First-principles data

Formula	System	Method	Remark	Sublimation entropy ΔS_sub at 298 K and 1 bar [J/(mol K)]
sublimation of SnCl2	chain structure, space group Pnma, 4 formula units per primitive cell	rev-vdW-DF2	this method missed its lab check on differences between like compounds; probably too high, as the crystal has no thermal expansion or disorder; the crystal's vibrations may need more k-points	175
solid Cu(C4H2Cl6N3)2 (C4H2Cl6N3 has SMILES N=C(N=C([NH-])C(Cl)(Cl)Cl)C(Cl)(Cl)Cl)	molecular crystal, space group P-1, 1 formula unit per primitive cell	rev-vdW-DF2	this method missed its lab check on differences between like compounds; probably too high, as the crystal has no thermal expansion or disorder; a very soft mode may overstate the entropy and pressure	275
solid HgBr2	molecular crystal, space group Cmc21, 2 formula units per primitive cell	rev-vdW-DF2	this method missed its lab check on differences between like compounds; probably too high, as the crystal has no thermal expansion or disorder	151
sublimation of Nb2I10	molecular solid crystallizing in P-1, primitive cell containing 1 formula unit	rev-vdW-DF2	this method missed its lab check on differences between like compounds; probably too high, as the crystal has no thermal expansion or disorder; the crystal's vibrations may need more k-points	230
solid Ga(C3H9OP)Cl3 (C3H9OP has SMILES CP(C)(C)=O)	molecular crystal, space group Cc, 2 formula units per primitive cell	rev-vdW-DF2	this method missed its lab check on differences between like compounds; probably too high, as the crystal has no thermal expansion or disorder	207
solid Ga(dmap)2(Me)	molecular solid crystallizing in P-1, primitive cell containing 2 formula units	rev-vdW-DF2	this method missed its lab check on differences between like compounds; probably too high, as the crystal has no thermal expansion or disorder	225
sublimation 1/4 Cu4(C3H9O3P)4(O2CCF3)4(s) → CuC5F3H9O5P(g) (C3H9O3P has SMILES COP(OC)OC)	molecular crystal, SG P-1, 2 f.u./primitive cell, disordered structure treated as ordered	rev-vdW-DF2	this method missed its lab check on differences between like compounds; probably too high, as the crystal has no thermal expansion or disorder; a very soft mode may overstate the entropy and pressure	257
solid Ir(C6H8)(C5H4Me) (C6H8 has SMILES C1=CCCC=C1)	molecular solid crystallizing in P21/c, primitive cell containing 4 formula units	rev-vdW-DF2	this method missed its lab check on differences between like compounds; probably too high, as the crystal has no thermal expansion or disorder	221
sublimation of VOF3	layer lattice, sp. gr. P21/c, primitive-cell Z = 4	rev-vdW-DF2	this method missed its lab check on differences between like compounds; probably too high, as the crystal has no thermal expansion or disorder; the volume may be wrong, to judge by measurements	188
solid Hf(C13H14)(OMe)(Me) (C13H14 has SMILES CC(C)(c1ccc[cH-]1)c1ccc[cH-]1)	molecular crystal, space group P21/c, 4 formula units per primitive cell, hypothetical packing copied from the Zr analogue	rev-vdW-DF2	this method missed its lab check on differences between like compounds; probably too high, as the crystal has no thermal expansion or disorder	225
solid C9H27PSi3 (SMILES C[Si](C)(C)P([Si](C)(C)C)[Si](C)(C)C)	molecular solid crystallizing in P21/c, primitive cell containing 4 formula units	rev-vdW-DF2	this method missed its lab check on differences between like compounds; probably too high, as the crystal has no thermal expansion or disorder	207
the sublimation Ta2(OiPr)8(OMe)2(s) → Ta2(OiPr)8(OMe)2(g)	molecular crystal, space group P-1, 1 formula unit per primitive cell	rev-vdW-DF2	this method missed its lab check on differences between like compounds; probably too high, as the crystal has no thermal expansion or disorder; a very soft mode may overstate the entropy and pressure	266
Lu(C5H5)3 in solid form	molecular crystal, space group P212121, 4 formula units per primitive cell, hypothetical packing copied from the Yb analogue	rev-vdW-DF2	this method missed its lab check on differences between like compounds; probably too high, as the crystal has no thermal expansion or disorder	204
sublimation Zr2(NMe2)8(s) → Zr2(NMe2)8(g)	hypothetical C2/c molecular crystal with 2 formula units in the primitive cell, packing taken from the Hf analog	rev-vdW-DF2	this method missed its lab check on differences between like compounds; probably too high, as the crystal has no thermal expansion or disorder; a very soft mode may overstate the entropy and pressure	243
solid Cr(CO)6	molecular crystal, space group Pnma, 4 formula units per primitive cell	rev-vdW-DF2	this method missed its lab check on differences between like compounds; probably too high, as the crystal has no thermal expansion or disorder	192
the sublimation Ta2I10(s) → Ta2I10(g)	molecular crystal, space group P-1, 1 formula unit per primitive cell, hypothetical packing copied from the Nb analogue	rev-vdW-DF2	this method missed its lab check on differences between like compounds; probably too high, as the crystal has no thermal expansion or disorder; the crystal's vibrations may need more k-points	226
solid Co(tBu-amd)2	molecular crystal, space group Aea2, 2 formula units per primitive cell	rev-vdW-DF2	this method missed its lab check on differences between like compounds; probably too high, as the crystal has no thermal expansion or disorder; a very soft mode may overstate the entropy and pressure	287
the sublimation 1/2 Al2(C4H7O3)2(Me)4(s) → AlC6H13O3(g) (C4H7O3 has SMILES COC(=O)C(C)[O-])	molecular crystal, space group P21/c, 2 formula units per primitive cell, hypothetical packing copied from the Ga analogue	rev-vdW-DF2	this method missed its lab check on differences between like compounds; probably too high, as the crystal has no thermal expansion or disorder	241
sublimation Al2(dmae)2Cl4(s) → Al2(dmae)2Cl4(g)	hypothetical P21/c molecular crystal with 2 formula units in the primitive cell, packing taken from the Ga analog	rev-vdW-DF2	this method missed its lab check on differences between like compounds; probably too high, as the crystal has no thermal expansion or disorder	210
Hf(BH4)4 in solid form	hypothetical molecular crystal built by substitution in the Zr analogue's structure, P-43m, 1 f.u. in the primitive cell	rev-vdW-DF2	this method missed its lab check on differences between like compounds; probably too high, as the crystal has no thermal expansion or disorder; the crystal has an imaginary mode	155
solid Co(C5Me5)2	molecular crystal, space group Cmce, 2 formula units per primitive cell	rev-vdW-DF2	this method missed its lab check on differences between like compounds; probably too high, as the crystal has no thermal expansion or disorder; the crystal has an imaginary mode; a very soft mode may overstate the entropy and pressure	216
sublimation of Mo2Cl10	molecular solid crystallizing in P-1, primitive cell containing 1 formula unit	rev-vdW-DF2	this method missed its lab check on differences between like compounds; probably too high, as the crystal has no thermal expansion or disorder; the crystal has an imaginary mode; the crystal's vibrations may need more k-points; the crystal's electronic state is unsure	202
solid Ga(C3H9As)I3 (C3H9As has SMILES C[As](C)C)	molecular crystal, space group P-1	rev-vdW-DF2	this method missed its lab check on differences between like compounds; probably too high, as the crystal has no thermal expansion or disorder	210